DFT results

r2SCAN meta-GGA predicts that cubic Ba1 Ca1 H6 Li2 (Fm3̄m, No. 225) has a me* of 0.45 m0. r2SCAN+rVV10 predicts that triclinic In8 N1 O11 (P1, No. 1) (dopants close together) has a net magnetic moment of the simulation cell (spin only) of 2 Bohr magnetons and a maximum spin magnetic moment on a single atom of 0.742 Bohr magnetons. RPBE gives a (100)-oriented MnP-type nickel monosilicide surface (10.2 Å thick) a work function Φ of 4.61 eV. Experimentally, NiSi (Pnma) has a work function of 4.82 eV. DFT-LDA gives substitutional Ge on the P site (GeP) (next to 4 In) in tetragonal Al1 Ga2 In2 P5 (I4̄m2, No. 119) (1 in every 25 substituted) (remark: doubtful: it includes the strain energy of another functional's geometry) a substitution energy of 1.58 eV. PET-MAD-S 1.6 (machine-learned potential) predicts that a (101̄0)-oriented trigonal Ti1 Zr1 surface (P3̄m1, No. 164) (5.3 Å thick) has a surface energy per unit area of 1.79 J m-2. DFT (PBE) predicts that As substituting for O in Sc2O3 (R-3c) (1 in 24) has a lattice parameter along the a axis of 5.435 Å, a c-axis lattice parameter of 14.56 Å, a mean dopant–neighbour distance over the 4 closest atoms of 2.500 Å and a volumetric strain based on volume per atom of 4.040 %. DFT (PBEsol) gives the (100) surface of TiVSi2 (Immm) (3.4 Å film) a work function Φ of 3.75 eV. DFT (PBEsol) predicts that substitutional Zn on the Al site (ZnAl) in tetragonal Al4 Cu1 Ru1 (P4/mmm, No. 123) (12.5% Zn doping) has an average DOS within approximately ±0.4 eV of the Fermi level of 0.356 states/eV per atom. DFT (PBEsol) gives a (100) slab of Mg5 O6 Zn1 (ca. 13 Å thick) a conduction band minimum below the vacuum level of 1.89 eV. DFT (PBE) gives cubic Fe1 Ir3 (Pm3̄m, No. 221) (remark: doubtful) an average DOS within approximately ±0.2 eV of the Fermi level of 1.115 states/eV per atom and a ⟨vF⟩ of 5.147 10⁵ m/s. PBE+D3(BJ) gives Td-tungsten telluride a cell volume per atom of 24.5 A^3/atom. DFT (PBEsol) predicts that a (100)-oriented orthorhombic Si2 Ti1 Zr1 surface (Pmn2₁, No. 31) (5.6 Å thick) has a work function Φ of 3.93 eV. DFT (PBEsol) gives the (110) surface of L10 NiFe (P4/mmm) (8.7 Å film) a work function Φ of 4.70 eV. PBE+D3(BJ) gives P substituting for C in LaB2C2 (P4/mbm) (25% P) an average DOS within approximately ±0.4 eV of the Fermi level of 0.229 states/eV per atom. MACE-MPA-0 (machine-learned potential) predicts that substitutional Cu on the Ir site (CuIr) in cubic Ir2 Sr1 (Fd3̄m, No. 227) (1 in every 16 substituted) has a substitution energy of -0.14 eV. DFT (PBEsol) predicts that the (10-10) surface of hcp Ni (P63/mmc) (16.9 Å film) has an average nearest-neighbor distance ⟨dNN⟩ of 2.421 Å, a vertical distance between the film's topmost and bottommost nuclei of 15.31 Å and a minimum nearest-neighbour distance of 2.373 Å.